outward diffusion of H at the Pt(111) surface, the most weakly bound atom of an adsorbed layer of 10.6 H atoms/nm² (5 per cell), with the others left on the surface, from its most stable site 2.15 to 4.3 Å deep to that up to 2.15 Å deep, no tunneling; r²SCAN+rVV10 + harmonic transition-state theory on rescaled rev-vdW-DF2 geometries and vibrations (remark: not checked against measurements); base-10 logarithm of the rate constant in s⁻¹ at 200 °C 12.2; base-10 logarithm of the rate constant in s⁻¹ at 300 °C 12.4; base-10 logarithm of the rate constant in s⁻¹ at 400 °C 12.5
amorphous In-Ga-Zn oxide (In:Ga:Zn = 3:2:1), O atom (bonded to 2 Ga and 1 Zn; 3.06 Å from the defect) at an O vacancy (charge +2; the missing O was bonded to 2 In, 1 Ga and 1 Zn; nearest metals In at 2.5 Å, Zn at 2.5 Å, In at 2.6 Å, Ga at 3.1 Å and Ga at 3.1 Å); HSE06 on r²SCAN geometries (remark: such values missed their lab check; a learned potential made the glass); ¹⁷O NMR quadrupolar coupling parameter C_Q 5.70 MHz
bare wurtzite ZnO(10-10), reaction H2O → OH* + H* (dissociative adsorption), calculated in a cell of 1.34 square nanometers; r²SCAN+rVV10; change in zero-point energy from the adsorbed initial state to the transition state -0.11 eV; ZPE(TS) − ZPE(separated reactants) -0.02 eV; ΔE_ZPE for reactant adsorption before reaction 0.09 eV; ZPVE correction to the reaction energy from separated reactants to the product 0.10 eV
Ni(111) (one adatom), reaction Ni(PF3)4* → Ni(PF3)4(g) at the added Ni atom (originally bonded to 3 Ni), simulation cell with a 1.30 nm² cross-section parallel to the surface; r²SCAN+rVV10 (remark: not checked against measurements; a state may be metastable); energy required for desorption of the etch product 0.71 eV
Cl-Si(100)(2×1) with one Si-Cl bond on each dimer atom, one impact of a neutral 25 eV F atom, vertical incidence, aimed 0.1 Å from the highest Si, line passing 0.75 Å from an Cl at z = +1.9 Å and 0.10 Å from an Si at z = 0 (z up from the top), slab 0 K, depth below the host's top atom, negative above; r²SCAN molecular dynamics (remark: one trajectory, not a mean); projectile KE after 22.5 fs 14.54 eV; projectile KE after 27.7 fs 14.17 eV; projectile KE after 59.8 fs 4.29 eV; projectile KE after 138.5 fs 0.94 eV; projectile KE after 276.7 fs 0.87 eV; projectile KE after 363.2 fs 0.16 eV
beta-Ga2O3 (space group C2/m), Fe on Ga's site next to Mg on Ga's site, in its lowest form at each charge; hybrid DFT (HSE06) (remark: not checked against measurements); defect relaxation volume in charge state +1 at E_F = E_VBM -1.0 Å³; relaxation volume ΔV_rel of the +1 charge state, Fermi energy at the conduction band edge 6.5 Å³
baddeleyite-type HfO2, F_O-Nb_Hf complex, charge -1, spin 1/2, on the O site with 3 Hf at a mean 2.08 Å, about C1 symmetry, nucleus: F with 2 Hf at 2.09 to 2.22 Å and 1 Nb at 2.24 Å, part of the defect, 2.24 Å from the atom with the most spin; r²SCAN on HSE06 geometries (remark: this charge is never the stable one; in a test radical the isotropic part was over 25% off the all-electron value); isotropic ¹⁹F hyperfine coupling constant -14.4 MHz; anisotropic ¹⁹F hyperfine constant b (A∥ = a + 2b) -10.3 MHz
an extra Pt atom in amorphous InGaZnO4, charge +3, mean over cells' lowest sites; DFT (r2SCAN) (remark: this method missed its lab check; a learned potential made the glass); nearest-neighbour distance from Pt 1.98 angstrom
amorphous In-Ga-Zn oxide (In:Ga:Zn = 1:4:1), O atom (bonded to 3 Ga; 3.40 Å from the defect) at an O vacancy holding one H (charge -1; as H on metal; the missing O was bonded to 3 Ga and 1 Zn; nearest metals Ga at 1.5 Å, Ga at 1.8 Å, Zn at 2.2 Å, Ga at 2.4 Å and Zn at 3.4 Å); HSE06 on r²SCAN geometries (remark: such values missed their lab check; a learned potential made the glass; it may ionize in a larger cell; metals trap two of the electrons, and in HSE06 such forms are almost never as stable as charge +1); ¹⁷O NMR quadrupolar coupling parameter C_Q 5.13 MHz
otherwise adsorbate-free GaP(110), reaction Cl* + H* → HCl(g) (recombinative desorption) at two top atoms that face each other across a trough (Ga-Cl and P-H), calculated in a cell of 1.25 square nanometers; rev-vdW-DF2//r²SCAN+rVV10 (remark: not checked against measurements); energy of the separated products relative to the initial state 1.27 eV; reaction energy to the adsorbed products, before desorption 0.95 eV; energy required to desorb the gaseous product 0.31 eV
strontium-doped Hf0.25Zr0.75O2 in the polar Pca2_1 phase, Sr on 6.25% of cation sites with compensating V_O on 3.12% of O sites, zero stress, single Zr23Hf7Sr2O62 SQS, homogeneous polarization switching via Pbcm, O ions crossing the cation planes; DFT (r2SCAN) (remark: the same calculation in r2SCAN+rVV10 missed its lab check; real films switch at far lower fields); intrinsic coercive field for forward switching, from the steepest slope of the energy path 16.7 MV/cm; theoretical intrinsic coercivity from the steepest slope of the polarization-reversal path, backward 16.7 MV/cm
α-cristobalite SiO2(101) with 4.9 single silanols per nm², O atom (in ClHO2V; bonded to V) of the adsorbed product of the step O-VOCl2* + H2O → O-VOCl(OH)* + HCl (earlier: VOCl3 binds at O-H and loses Cl as HCl), coverage 0.61 per nm²; PBEsol ΔSCF on r²SCAN+rVV10 geometries (remark: not checked against measurements; the product may have lower forms); O 1s core-level shift (CLS) from the line of O bound to V in gas-phase VOCl3 -1.31 eV
initially clean a-Al2O3 after O → 2 Cl exchange at 5.4 O sites per nm², reaction O(surface) + Cl2(g) → 2 Cl(surface) + 1/2 O2(g), simulation cell with a 1.11 nm² cross-section parallel to the surface; rev-vdW-DF2//r²SCAN+rVV10 (remark: not checked against measurements; a rebuilt layer, which a real surface needn't reach; one patch of a glass that a learned potential made); mean reaction energy between zero coverage and this coverage -0.11 eV
amorphous In-Zn oxide (In:Zn = 2:1), O atom (neighbours In at 2.08 Å (which has 5 O), In at 2.15 Å (6 O), In at 2.19 Å (6 O), In at 2.23 Å (6 O)), defect-free, quenched sample 4; HSE06 ΔSCF on r²SCAN geometries (remark: not checked against measurements; a learned potential made the glass); core-electron binding energy shift ΔCEBE of O 1s from the O mean in the defect-free film 0.08 eV
the reaction MoO2Cl* → MoO2* + Cl* on Si-terminated Mo3Si(110) precovered with 8.9 O per nm², 1.35 nm² cell; r²SCAN+rVV10//rev-vdW-DF2 (remark: the same calculation in rev-vdW-DF2 missed its lab check on clean surfaces' barriers; the layer has a lower arrangement that the search missed; the surface itself rearranges; the layer rearranges into a higher form than its reference, and a lower one may exist); transition-state energy relative to that on the clean surface, both referenced to the gas phase 0.50 eV
restructured clean m-ZrO2(001) after adsorption of 8.4 HBr molecules per nm², simulation cell with a 1.07 nm² cross-section parallel to the surface; r²SCAN+rVV10 (remark: a rebuilt layer, which a real surface needn't reach); n_bb,broken per simulation cell 5
Zn2SnO4 (P4122) with Ga at 3.1×10²¹ cm⁻³ on 12.5% of Zn sites, uncharged dopants in a regular array, each next to 6 oxygen atoms, r2SCAN lattice as before doping, point symmetry 2 at the dopant, SOC ignored; HSE06 on r²SCAN geometries (remark: this method missed its lab check; another form is close in energy, and other methods may prefer it); calculated E_g(charged) − E_g(neutral) for the undoped host with as many extra electrons in jellium -0.291 eV; absorption-edge upshift ΔE (undoped host + jellium, same electron concentration n) 1.766 eV; optical effective mass m*_opt of the dopant-free host with as many extra electrons and a uniform neutralizing background 0.539 m_e; bare plasma frequency ω_p of the dopant-free host with equally many electrons in jellium 2.81 eV
bond scission in SiHI3* yielding SiI3* + H* on Si-terminated HfSi(210) (axes chosen so that b < c < a); r²SCAN+rVV10//rev-vdW-DF2 (remark: not checked against measurements; an adsorbate has partly split); ΔE_r (each adsorbed species calculated separately) -0.29 eV
SiO2 layer on Si0.75Ge0.25(110) strained to match silicon in-plane, Si dangling bond (backed by three Si, a centre of the Pb family) with added SH near the interface, within Si0.75Ge0.25, 0.8 Å from interface no. 2; hybrid DFT (HSE06) (remark: one site in one model; the site was built around H, so may be tight; a lower structure may be missing; not checked against measurements); passivation reaction energy (negative if exothermic) exchanging atoms with orthorhombic S8 and H2 molecules (Fermi level at mid-gap of Si0.75Ge0.25) -0.40 eV; reaction energy for defect + H2S → passivated defect + 1/2 H2 (negative if exothermic), Fermi level at midgap of Si0.75Ge0.25 0.03 eV
gaseous Co(SiCl3)(CO)3; ωB97M-V//ωB97X-D3(BJ); E(triplet) − E(singlet) 14.6 kJ mol⁻¹
reaction Al(dmap)(CH3)2* → Al(CH3)2* + dmap* on Al/Cu-terminated η2-CuAl(001) (axes b < c < a), dmap: 1-dimethylamino-2-propoxide; RPBE//rev-vdW-DF2 (remark: this method puts whole depositions too far uphill); ΔE_r (each adsorbed species calculated separately) 0.14 eV
bare Si0.5Ge0.5(100), with buckled dimers (p(2×2)), one impact of a neutral 50 eV Ar atom, incident at 55° from the normal, on a line that passes 0.66 Å from Si 3.0 Å below the top and 1.91 Å from Si 1.8 Å below the top, slab at 0 K, at the moment of the greatest force on the projectile; RPBE on r²SCAN geometries (remark: not checked against measurements; one trajectory, not a mean); PE vs. resting slab + distant projectile 17.79 eV
NiSi (space group Pnma), O trapped at a vacancy of Ni, O next to 3 Si, including the vacancy's formation, O taken from H2O with release of H2, removed Ni referred to the pure element; RPBE on rescaled r²SCAN geometries (remark: not checked against measurements); solution energy E_sol excluding zero-point energy 2.64 eV; E_sol incl. r2SCAN ZPE 2.44 eV
cubic Y2O3 (space group Ia-3), Ge on Y's site, on the Y site with 6 O neighbours at a mean 2.28 Å, net spin 0 μB at charge -1 and 1 μB at charge -2, in a metastable form at charge -1; hybrid DFT (HSE06) (remark: one vibration describes it poorly; the host also self-traps holes; from an extrapolated curve; such barriers missed their lab check, and real ones can be far lower); Marcus barrier for hole capture in charge state -2 1.82 eV
a-Ga-Zn-O (cation ratio Ga:Zn = 2:1), H atom (neighbours Zn at 1.75 Å (which has 2 O), Ga at 1.82 Å (4 O), Zn at 2.19 Å (4 O); nearest O at 2.32 and 2.37 Å) at an O vacancy with one H 2.3 Å away (charge -1; as H on metal; the missing O was bonded to 2 Ga and 1 Zn; the metals nearest to the vacant site are Zn at 1.2 Å, Ga at 1.7 Å, Ga at 2.5 Å, Ga at 3.0 Å and Ga at 3.1 Å); DFT (r2SCAN) (remark: such values missed their lab check, which had only other elements; a learned potential made the glass; metals trap two of the electrons); NQCC C_Q for ²H 0.036 MHz; asymmetry parameter η of the electric field gradient tensor 0.62
ordered Mg0.125Zn0.875Se (space group #216), B_Mg center, ordered alloy, chemical potentials referenced to the elemental phases; rev-vdW-DF2 with HSE06 band edges (remark: not checked against measurements); defect formation energy at mid-gap 3.06 eV; energetically most favorable charge state, Fermi level halfway between VBM and CBM 1 e
Ti2N (space group P42/mnm), I migration by the interstitial mechanism, in the slowest direction, within the (001) plane; r²SCAN+rVV10 + harmonic transition-state theory on rescaled r²SCAN geometries and vibrations (remark: not checked against measurements; the lowest interstitial has a host atom off its site, which may take a high barrier to reach; in the undisturbed crystal it would dissolve less, bind to vacancies more strongly and perhaps move faster; the small cell strains the interstitial, raising its energy; the small cell strains the saddle, raising its energy; one saddle of the network is mostly a move of host atoms, with an assumed prefactor; most of the impurity would be trapped at vacancies, so a measured diffusivity would be lower; reaching this path from the most stable site may cost more); base-10 logarithm of the diffusivity D (m²/s) at 100 °C -35.8; base-10 logarithm of the diffusivity D (m²/s) at 400 °C -22.8; base-10 logarithm of the diffusivity D (m²/s) at 800 °C -16.8; activation energy for diffusion from the Arrhenius slope at 400 °C 2.16 eV; log10 of the diffusion pre-exponential factor D_0 (m²/s) at 400 °C -6.7
aqueous cleavage of the Si-H bond of Si(OH)-H on an edge of a ten-atom cage cut from silicon and capped with H, as on a (100) face (a cluster model of silicon) by water (helped by NH3), plus 3 explicit H2O, etchant conc. 1 M, proceeding associatively; r²SCAN-D4/SMD//B3LYP-D4 (remark: this method missed its lab check; no saddle was found, so a constrained structure stands in for it); Gibbs free energy of TS2 (Si–H bond cleavage) relative to the separated reactants at 25 °C 68.7 kJ mol⁻¹
fourth transition state in the aqueous cleavage of the Si-N bond of Si(OSiH3)(NH2)2-NHSiH3 (a cluster model of silicon oxynitride) by HF2⁻ with NH4⁺, 3 further explicit waters, etchant at 1 mol/L, its parts already together, associative path; at this point: 2 H transfers; ωB97M-V/SMD//B3LYP-D4; Wiberg bond index of the Si–N bond to the leaving group 0.45; IAO net charge q(Si) of the central atom 1.84 e; net atomic charge of the leaving N from IAO population analysis -0.94 e
reaction Ti(N(CH3)2)3(Cp)* → Ti(N(CH3)2)3* + (Cp)* on Si-terminated C54-TiSi2(111) precovered with 7.7 CH3 per nm², 1.82 nm² of surface per periodic cell; harmonic transition-state theory on RPBE//rev-vdW-DF2 (remark: the surface itself rearranges; an adsorbed state may be short-lived; only an estimate, as no saddle converged; may be too fast, as any rise to the separated fragments isn't counted; the reactant is unbound in this method, so this means little); log₁₀ of the forward rate constant k_f (s⁻¹) at 200 °C -11.1; log₁₀ of the forward rate constant k_f (s⁻¹) at 300 °C -6.7; log₁₀ of the forward rate constant k_f (s⁻¹) at 400 °C -3.6
single W atom inserted into an amorphous SiCN:H network with 39 at.% H, charge state +2, E_F at midgap, averaged over the lowest-energy site of each cell; r²SCAN+rVV10 on r²SCAN geometries (remark: not checked against measurements; the glass is a bond-switching model; the glass settled further in some cells); formation energy in the W-rich limit (bulk W reference) 5.91 eV; solution energy relative to a free tungsten atom -2.44 eV
4H-SiC, Pt_i center, 4H polytype, neutral, 1×10²⁰ defects/cm³, 300 K, RTA; PBEsol (partly with r²SCAN force constants) + T-matrix and Boltzmann transport (remark: the same calculation in r2SCAN missed its lab check; from a small supercell, whose images affect the defect strongly); ν at 50% cumulative κ_L 4.7 THz; phonon MFP at 50% thermal conductivity accumulation 76 nm